First-principles data

According to rev-vdW-DF2, hexagonal WMoS4 (P-6m2, #187) (ε_[11-20] = +3%, uniaxial) has a strain-induced change in total energy of 9.812 meV/atom and a uniaxial stress (+ tensile, − compressive) of 5.806 GPa.